Formula & Symmetry & System & Functional & Remark & Electron effective mass m* [m_e] & measured \\
\hline
trigonal ZnO & P3m1 & ε$_{biax}$ = +3.6% in the (0001) plane & DFT-LDA & - & 0.12 & unstrained ZnO (wurtzite, P63mc): electron mass 0.24 m_e \\
monoclinic Na$_{6}$AsPS$_{8}$ & Pm & -2% axial strain in the [001] direction & r²SCAN+rVV10 & doubtful & 2.01 & - \\
trigonal RaAs$_{2}$O$_{6}$ & P$\bar{3}$1m & - & r2SCAN meta-GGA & - & 0.41 & - \\
monoclinic Cu$_{4}$Mg$_{2}$SiGeS$_{6}$Se$_{2}$ & Cm & - & WC & - & 0.20 & - \\
monoclinic BiSe$_{2}$ & C2/m & -1.2% axial strain in the [010] direction & rev-vdW-DF2 & - & 0.20 & - \\
Ga4TaNb3O16 & C2 & -1.2% uniaxial strain along [001] & r2SCAN meta-GGA & doubtful & 1.10 & - \\
BeCd3SeTe3 & Amm2 & - & WC & - & 0.09 & - \\
C10H4N2S2 & P-1 & - & HSE06+D3 & doubtful & 2.29 & - \\
monoclinic Ag$_{3}$P$_{11}$ & Cm & ε$_{biax}$ = -4.5% in the (001) plane & r2SCAN meta-GGA & - & 0.45 & - \\
trigonal Ba$_{3}$As$_{2}$S$_{8}$ & P$\bar{3}$m1 & ε$_{biax}$ = -0.75% in the (0001) plane & r2SCAN meta-GGA & - & 0.39 & - \\
rhombohedral Al$_{3}$SbO$_{7}$ & R3m & - & rSCAN & - & 0.53 & - \\
trigonal Mo$_{2}$W$_{2}$SSe$_{7}$ & P3m1 & ε$_{biax}$ = +0.5% in the (0001) plane & r²SCAN+rVV10 & - & 0.66 & - \\
NaMnAsO4 & I-4 & - & DFT-LDA & - & 0.39 & - \\
chalcopyrite AlLiTe$_{2}$ & - & - & GGA-PBEsol & - & 0.38 & - \\
rhombohedral GeTeF$_{6}$ & R$\bar{3}$ & at 5 gigapascals & mTASK & - & 0.84 & - \\
triclinic C$_{5}$H$_{5}$N$_{3}$S & P$\bar{1}$ & - & r²SCAN+D3(BJ) & - & 2.43 & - \\
Mg2V2O7 & P-1 & +3% biaxial strain in the (001) plane & GGA-PBEsol & doubtful & 4.93 & - \\
CdSnBr6 & P3 & - & r2SCAN meta-GGA & - & 0.51 & - \\
monoclinic C$_{22}$H$_{12}$S$_{2}$ & P2$_{1}$ & at 6 gigapascals & HSE06+D3(BJ) & - & 1.24 & - \\
tetragonal tungsten bronze Nb$_{5}$Li$_{2}$K$_{3}$O$_{15}$ & P4/mbm & ε$_{biax}$ = +1.5% in the (110) plane & HSE06 hybrid DFT & - & 0.51 & - \\
rhombohedral Zn$_{2}$LuSbO$_{6}$ & R3 & - & HSE12s & - & 0.32 & - \\
Ga4Sb3PS4 & Cm & - & GGA-PBEsol & - & 0.38 & - \\
Sr2GeO2S2 & C2/m & - & PBEsol+D3 & doubtful & 1.07 & - \\
trigonal TiSeO & P3$_{1}$ & - & r2SCAN meta-GGA & - & 1.53 & - \\
triclinic C$_{4}$H$_{15}$B$_{11}$Br$_{6}$Ge & P$\bar{1}$ & - & PBEsol+D3 & - & 1.18 & - \\
hexagonal Na$_{2}$SeS & P6$_{3}$mc & ε$_{biax}$ = -1.6% in the (10$\bar{1}$0) plane & GLLB-SC & - & 0.50 & - \\
rhombohedral Pd$_{2}$TiZrSi$_{2}$ & R3m & - & GGA-PBEsol & - & 0.90 & - \\
monoclinic C$_{16}$F$_{8}$I$_{2}$ & P2$_{1}$/c & at 8 gigapascals & DFT-LDA & - & 2.04 & - \\
orthorhombic CdCu$_{2}$SiS$_{2}$Se$_{2}$ & Fmm2 & - & BLYP+D3 & - & 0.13 & - \\
Be2Zn5S7 & R3m & +3% biaxial strain in the (0001) plane & HSE06 hybrid DFT & - & 0.25 & - \\
monoclinic C$_{6}$H$_{8}$I$_{2}$N$_{2}$Ni & P2/c & - & r²SCAN+rVV10 & - & 1.93 & - \\
face-centered cubic Rn & - & - & MS2 & - & 0.38 & - \\